First-principles data

RuF on Al-terminated RuAl(100) by optB88-vdW//rev-vdW-DF2 (remark: the same calculation in rev-vdW-DF2 missed its lab check; some starts fell apart, so it may be short-lived) -> formation energy (against Ru(s), HF(g) and H2(g)) 0.04 eV
CHNC(CH3)NC on the (111) surface of iridium by optB88-vdW//rev-vdW-DF2 (remark: the same calculation in rev-vdW-DF2 missed its lab check) -> formation energy (against CH4(g), NH3(g) and H2(g)) 4.34 eV
CH3C(C)CH on the (111) surface of rhodium by optB88-vdW//rev-vdW-DF2 (remark: the same calculation in rev-vdW-DF2 missed its lab check) -> formation energy (against CH4(g) and H2(g)) 3.54 eV
CH3CH2CH2 adsorbed on Ru(10-11) by r²SCAN+rVV10//rev-vdW-DF2 (remark: the same calculation in rev-vdW-DF2 missed its lab check) -> formation energy (against CH4(g) and H2(g)) 1.02 eV
interstitial O in amorphous InGaZnO4 of low density (5.24 g/cm³), at a site where it rests at charge 0 as a peroxide ion, with O bonded to In at 2.18 Å, In at 2.21 Å, and O bonded to Ga at 1.96 Å, In at 2.22 Å, Fermi level at the conduction band minimum, against ½O2 by HISS (remark: a learned potential made the glass; not checked against measurements, and a related check on crystals missed; a single hole may be bound too weakly; one site in one model; a lower form of another sort isn't counted) -> formation energy (charge -1) -0.44 eV
peroxide defect formed by hole self-trapping (charge state +2) in amorphous In-Ga-Zn-O (In:Ga:Zn = 1:1:4), on atoms within a few Å of an O site at the top of the valence band, originally bonded to Zn at 1.93 Å, Zn at 1.98 Å, Zn at 2.00 Å, Zn at 2.04 Å, Fermi level at the conduction band minimum, against the perfect film by DD-PBE0 (remark: a learned potential made the glass; not checked against measurements, and a related check on crystals missed; one site in one model) -> formation energy (charge +2) 4.35 eV
F interstitial in an amorphous In-Zn mixed oxide (In:Zn = 1:3 by moles of metal), at a site where it rests at charge -1 as a fluoride ion, with F bonded to Zn at 2.04 Å, Zn at 2.09 Å, Zn at 2.26 Å, Fermi level at the conduction band minimum, against ½F2 by DD-PBE0 (remark: a learned potential made the glass; not checked against measurements; one site in one model) -> formation energy (charge -1) -3.34 eV
F on O's site in amorphous In-Ga oxide (In:Ga = 2:1), at an O site originally bonded to Ga at 1.85 Å, Ga at 1.87 Å, In at 2.30 Å, Fermi level at the conduction band minimum, against ½F2 and ½O2 by HSE06 hybrid DFT (remark: a learned potential made the glass; not checked against measurements; one site in one model; may include the glass's own relaxation) -> formation energy (charge +1) -1.13 eV, formation energy (charge -1) 1.42 eV
ring-C5 adsorbed on Mo(110), ring-C5: a ring of bare carbon atoms by rev-vdW-DF2 (remark: this method missed its lab check) -> formation energy (against CH4(g) and H2(g)) 6.97 eV
Al(acac)I adsorbed on Al-terminated θ-CuAl2(001), acac: acetylacetonate by r²SCAN+rVV10//rev-vdW-DF2 (remark: the same calculation in rev-vdW-DF2 missed its lab check; the surface itself rearranges) -> formation energy (against Al(s), CH4(g), H2O(g), HI(g) and H2(g)) 1.16 eV
surface vacancy in fcc Cu(100), in a larger cell of 175 sites, ideal cut by r2SCAN meta-GGA (remark: not checked against measurements) -> formation energy (against the bulk) 0.54 eV
SiI2OCH(CH2N(CH3)2)(CH3) fragment on Ni–Si-terminated NiSi (111) by RPBE//rev-vdW-DF2 (remark: the same calculation in rev-vdW-DF2 missed its lab check) -> formation energy (against CH4(g), NH3(g), H2O(g), SiH4(g), HI(g) and H2(g)) 3.58 eV